First-principles data

crystal, symmetry, system, theory, remark, result
reaction CoCp(CO)2* → CoCp(CO)* + CO* on Si-terminated CoSi2(111) precovered with 8.1 H per nm², -, slab cell with a surface area of 1.49 nm², harmonic transition-state theory on rev-vdW-DF2, "this method missed its lab check on clean surfaces' barriers; the layer has a lower arrangement that the search missed; may be too fast, as any rise to the separated fragments isn't counted", "decadic logarithm of the forward rate coefficient in s⁻¹ at 200 °C 5.7; decadic logarithm of the forward rate coefficient in s⁻¹ at 300 °C 6.9; decadic logarithm of the forward rate coefficient in s⁻¹ at 400 °C 7.7; log10 of the reactive sticking coefficient at 300 °C, neglecting site blocking by the layer -0.1"
α-cristobalite SiO₂(101) with 4.9 NH₂ per nm², -, "etch step (*O)3SiF + HCl(g) → (*O)2SiClF + *OH (HCl breaking the Si-O back bond), A_cell = 1.63 nm²", r2SCAN+rVV10, "not checked against measurements; the surface is metastable, as it has a lower form", reaction energy from separated reactants to product 0.63 eV; relative energy of the product at the best site found (separated reactants as zero) 0.07 eV
5-atom cobalt cluster supported on β-Si₃N₄(101̄0) bearing 4.5 NH₂ and 4.5 NH per square nanometre, -, no reaction with the surface, r2SCAN+rVV10, this method missed its lab check; may include a change of the surface itself; rests on an intact structure that is metastable against reacting with the surface; the program warned about an electronic state; the flat form isn't level, energy of the non-flat (heaped or upright) geometry referenced to the flat-lying geometry -1.29 eV
amorphous indium-gallium oxide (1:1 In:Ga), -, "O atom (bonded to 1 In and 2 Ga; 1.57 Å from the defect) at interstitial H (charge +1; as a hydroxyl; nearest metals Ga at 2.3 Å, Ga at 2.4 Å, Ga at 2.7 Å, Ga at 2.8 Å and In at 2.9 Å)", HSE06 on r2SCAN geometries, such values missed their lab check; a learned potential made the glass, nuclear quadrupole coupling constant C_Q of ¹⁷O 3.51 MHz
amorphous In-Ga oxide (In:Ga = 1:2), -, "O atom (bonded to 1 In and 2 Ga; 3.18 Å from the defect) at an O vacancy (charge 0; the missing O was bonded to 2 In and 1 Ga; nearest metals Ga at 1.4 Å, In at 2.1 Å, In at 2.5 Å, Ga at 2.9 Å and Ga at 3.3 Å)", r2SCAN meta-GGA, not checked against measurements; a learned potential made the glass; with the core hole its sign may differ, "O 1s XPS binding energy shift (initial-state approximation) referenced to the mean of all O sites in the defect-free film -0.41 eV; O 1s binding energy shift without final-state effects, relative to the same atom in the absence of the defect -0.24 eV"
monoclinic ZrO2, P21/c, "Cl on O's site next to Si on Zr's site, charge +1, on the O site with 3 Zr at 2.05 to 2.16 Å, atom: Si with 5 O at 1.71 to 1.86 Å and 1 Cl at 2.32 Å, part of the defect", r2SCAN ΔSCF, such values missed their lab check; the frozen core may make Si's shifts 10 to 20% too large, Si 2p core-level binding energy shift relative to substitutional Si on the Zr site in charge state 0 0.36 eV; initial-state contribution to the Si 2p core-level shift relative to substitutional Si on the Zr site in charge state 0 0.62 eV; core-hole screening contribution to the Si 2p binding-energy shift with respect to substitutional Si_Zr with charge 0 -0.26 eV
4H-SiC, -, "O–Ti defect pair (OC–TiSi), 4H polytype, charge +1, spin 1/2, on the hexagonal site of C and the quasi-cubic site of Si, about Cs symmetry, nucleus: Ti with 3 C at 2.00 to 2.14 Å and 1 O at 2.13 Å, part of the defect and with the most spin", PBEsol on HSE06 geometries, not checked against measurements, ⁴⁷Ti QCC -20.7 MHz
amorphous Ga-Zn oxide (Ga:Zn = 1:5), -, metal with a share of the trapped electrons at interstitial H (charge -1; with two electrons trapped on metals), LAK on r2SCAN geometries, such values missed their lab check; a learned potential made the glass; some sites may ionize in a larger cell; most sites include a lasting rearrangement of the glass; most sites are probably less stable than at charge +1, "mean abs(C_Q) of ⁷¹Ga for 11 sites with Ga as that atom 23.3 MHz; ⁷¹Ga nuclear quadrupole coupling constant C_Q (smallest absolute value, 11 sites with Ga in that position) 8.6 MHz; upper end of the range of unsigned ⁷¹Ga quadrupole couplings C_Q at 11 such gallium sites 30.0 MHz; ⁷¹Ga NMR C_Q magnitude spread (1σ, 11 sites where that atom is Ga) 5.8 MHz"
SiO2 on Si0.75Ge0.25(001) strained to Si, -, Si atom (bonded to 4 Si at 2.35 to 2.37 Å; 2.4 Å from the defect's centre; 2.0 Å into the Si0.75Ge0.25 from the interface) at a Si vacancy (charge -1; spin moment 1 μB; 3.4 Å into the Si0.75Ge0.25 from the interface) in a stack, r2SCAN ΔSCF on HSE06 geometries, atoms' shifts narrowly missed their lab check; one small model of the interface; the alloy is an ordered stand-in; the mean of any spin-split line; atoms move off their sites; a bond of the stack has broken; the defect has rebonded away from its first site; the frozen core made Si's shifts 12% too large in test molecules, Si 2p binding energy minus its average over interior sites of the Si₀.₇₅Ge₀.₂₅ without the defect -0.65 eV
wurtzite GaN, P63mc, "P on N's site next to interstitial Li, charge +1", r2SCAN meta-GGA, such values missed their lab check, "initial-state N 1s BE shift vs. the perfect crystal (avg. of 2 atoms, 2.4 Å from defect center) 0.61 eV; initial-state N 1s BE shift vs. the perfect crystal (avg. of 2 atoms, 2.7 Å from defect center) 0.53 eV; initial-state shift in N 1s core-electron binding energy (ΔCEBE) from its perfect-crystal value, for a single atom 3.2 Å from the defect center 0.63 eV; initial-state shift in N 1s core-electron binding energy (ΔCEBE) from its perfect-crystal value, for a single atom 3.9 Å from the defect center 0.28 eV"
NO/Ir(100), -, -, RPBE//rev-vdW-DF2, the same calculation in rev-vdW-DF2 missed its lab check, "surface binding energy of the adsorbate, E_b (negative if bound) -2.00 eV; E_f [NH₃(g)/H₂O(g)/H₂(g) reference] 2.09 eV"
hydroxyl-covered α-Al₂O₃(0001) surface bearing 15.3 bridging OH groups nm⁻², -, "reaction O-H* + O-SiH2(NHtBu)* → (O)2SiH2* + tBuNH2 (later ligand exchange; following O-H* + SiH2(NHtBu)2 → O-SiH2(NHtBu)* + tBuNH2; the grafted Si is bonded to one O of the surface), in-plane supercell area 1.37 nm²", rev-vdW-DF2//r2SCAN+rVV10, not checked against measurements, reaction energy to the separated products at the best site found 0.41 eV
amorphous In-Ga-Zn oxide (In:Ga:Zn = 1:3:2), -, "O atom (bonded to 1 Ga and 3 Zn; 2.64 Å from the defect) at interstitial H (charge -1; as a hydroxyl; nearest metals Zn at 2.4 Å, Zn at 2.4 Å, Zn at 2.4 Å, Ga at 2.6 Å and In at 2.7 Å)", r2SCAN meta-GGA, "not checked against measurements; a learned potential made the glass; metals trap two of the electrons, and in HSE06 such forms are almost never as stable as charge +1; includes a lasting rearrangement of the glass; without the cell's charged background, about 0.2 eV higher per unit of positive charge; with the core hole its sign may differ", "O 1s XPS binding energy shift (initial-state approximation) referenced to the mean of all O sites in the defect-free film -0.56 eV; O 1s binding energy shift without final-state effects, relative to the same atom in the absence of the defect -0.39 eV"
amorphous In-Ga-Zn-O (In:Ga:Zn = 1:1:2), -, "Ga atom (bonded to 4 O; 3.85 Å from the defect) at an O vacancy with one H 4.3 Å away (charge -1; as H on metal; the missing O was bonded to 2 In and 2 Zn; the metals nearest to the vacant site are In at 1.7 Å, Zn at 1.9 Å, Zn at 2.0 Å, Zn at 2.6 Å and Zn at 3.3 Å)", LAK on r2SCAN geometries, "such values missed their lab check; a learned potential made the glass; it may ionize in a larger cell; metals trap two of the electrons, and in HSE06 such forms are almost never as stable as charge +1; includes a lasting rearrangement of the glass", C_Q(⁷¹Ga) 22.0 MHz
"transfer of one hydrogen atom from H₂O* to the surface, leaving OH*, on Rh(111) initially covered with 1.9 Cp rings/nm²", -, slab cell with a surface area of 1.57 nm², rev-vdW-DF2, -, "O-H bond length in the transition state (breaking bond) 1.49 Å; magnitude of the imaginary vibrational wavenumber at the saddle point, slab kept rigid 992 cm-1; net adsorbate charge at the transition state from Bader analysis -0.33 e; ΔZPE‡ (forward) -0.18 eV"
Si(100)-(2×1) surface with all dimers doubly occupied by Br (one per dimer atom), -, "recoil ejection of SiBr from the surface, 17.36 eV of recoil energy imparted along the outward normal to the entire SiBr moiety, attached via 3 Si–Si bonds with its Si lying 2.10 Å beneath the topmost atom, 1.18 nm² simulation cell, 0 K, single run", r2SCAN molecular dynamics, -, normal component of the SiBr kinetic energy after 9.39 fs 16.40 eV; normal component of the SiBr kinetic energy after 19.23 fs 14.27 eV; normal component of the SiBr kinetic energy after 29.38 fs 12.01 eV; normal component of the SiBr kinetic energy after 39.95 fs 10.84 eV; normal component of the SiBr kinetic energy after 52.88 fs 9.91 eV; normal component of the SiBr kinetic energy after 64.61 fs 9.17 eV